First-principles data

compound; symmetry; case; method; remark; result
SrAg5; F-43m; -; r2SCAN+SOC; -; density of states within about 0.4 eV of the Fermi level 0.427 states/eV per atom
NiCu3Mg2; P-3m1; in the NiCu3Al2 lattice; PBEsol; -; lowest optical phonon at the zone centre (negative if imaginary) 60.92 cm⁻¹
Mg2ZnN2; I4/mmm; uniaxial strain ε = -1% along [100]; r2SCAN; -; volume 11.7 Å³ per atom
Tl2PdHgF6; C2/m; -; mBEEF; -; mean electron effective mass 1.58 electron masses
LiBaAs; P63/mmc; -; PET-MAD-S 1.6 (machine-learned potential); without LO-TO splitting; highest zone-center phonon frequency 343 cm⁻¹
TeS2; R-3m; -; HSEsol; -; calculated smallest direct gap 1.037 eV
NiPdZn10; C2/m; -; r2SCAN; -; lowest optical phonon at the zone centre (negative if imaginary) 89.68 cm⁻¹
CaSn5Te6; C2/m; -; PBEsol; -; "lowest optical phonon at the zone centre (negative if imaginary) 42.49 cm⁻¹; mean lattice thermal conductivity at 300 K 2.107 W/(m K); mean lattice thermal conductivity at 300 K with a single isotope of each element 2.122 W/(m K)"
In3AlAs2Bi2; P3m1; in the In3AlAs2Sb2 lattice; mBEEF; -; density of states within about 0.2 eV of the Fermi level 0.076 states/eV per atom
BaScB2O6; R-3; -; PBEsol; -; bulk modulus 82 GPa
Cr3WSb8; P422; biaxial ε_∥ = -1.2%, (110) plane; r2SCAN; -; strain normal to the (110) plane 0.674 %
YGaAl2N4; Pmm2; +3.6% uniaxial strain along [010], other dimensions held; r2SCAN; -; calculated smallest direct gap 2.826 eV
Mg5CdTe6; Pm; -; HSE06; -; "highest zone-centre vibration of the computed cell 275.1 cm⁻¹; energy of mixing from MgTe and CdTe in the R3m structure 0.527 meV/atom"
Ba3InO; Pm-3m; -; SCAN; -; volume 33.0 Å³ per atom
Sr2Li2SSeF2; P4mm; -; EV93; -; calculated smallest direct gap 3.890 eV
Ag5InSb; P4/mmm; -; PBEsol; -; lowest optical phonon at the zone centre (negative if imaginary) 67.87 cm⁻¹
ScAgCuIn; F-43m; biaxial ε_∥ = -2%, (001) plane; r2SCAN; -; calculated band gap 0.00 eV
InAlAsSb; Pmm2; (100)-plane biaxial strain: -3.6%, cell clamped out of plane; HSE06; -; calculated band gap 1.18 eV
InBiO4; P2/c; +1.5% biaxial strain in the (001) plane; HSE06; -; volume 13.2 Å³ per atom
LiNbO3-type ZnGeO3; -; -; MACE-MPA-0+D3(BJ) (machine-learned potential); -; volume 9.7 Å³ per atom
Ga4AlN5; R3m; -; PBEsol; -; "transverse speed of sound in a polycrystal 4.399 km/s; elastic Debye temperature 650.8 K"
ZrTiAu; I4mm; in the ZrTiPd lattice; HSE06; -; calculated band gap 0.00 eV
SnTeSe; Pmn21; -; PBEsol; -; calculated band gap 0.00 eV
BaRa2PbF8; P4/mmm; -; HSE06; -; "density 6.487 g/cm³; mean distance to the nearest neighbour 2.653 Å; lattice constant a 6.229 Å; lattice constant c 6.257 Å; mean distance from Ra to its 8 nearest neighbours 2.743 Å; mean distance from Pb to its 8 nearest neighbours 2.629 Å"
InGa2; R-3m; -; r2SCAN; -; volume 22.9 Å³ per atom
SnSiGe4N8; Pm; -; PBEsol; -; "shear modulus (Hill average) 68.63 GPa; Young's modulus (Hill average) 176.9 GPa; highest zone-centre vibration of the computed cell 925.1 cm⁻¹; energy of mixing from SnSi5N8 and SnGe5N8 in the Pm structure 17.51 meV/atom; Poisson's ratio (Hill average) 0.289; Vickers hardness (empirical estimate) 10.36 GPa"
CaPdH6; R-3m; -; PBEsol+SOC; -; bulk modulus 44 GPa
SnZnS2; R-3m; -; PBEsol; -; volume 19.6 Å³ per atom
ZnAl2SnO6; P-3m1; biaxial ε_∥ = +2.4%, (0001) plane; rev-vdW-DF2; -; calculated band gap 0.00 eV
ScGa4N5; I4/m; -; GFN1-xTB (tight binding); -; "elastic constant C44 74.04 GPa; Poisson's ratio (Hill average) 0.193; longitudinal speed of sound in a polycrystal 5.747 km/s; transverse speed of sound in a polycrystal 3.545 km/s; elastic Debye temperature 537.9 K"
Sc2Co3Al; R-3m; -; HSE06; doubtful: it relaxed to a cell whose proportions differ from the given one's by over 8%; lowest optical phonon at the zone centre (negative if imaginary) 99.93 cm⁻¹
ScAgSe2; C2/m; -; LMBJ; -; hole mass (harmonic mean over directions) 0.398 m_e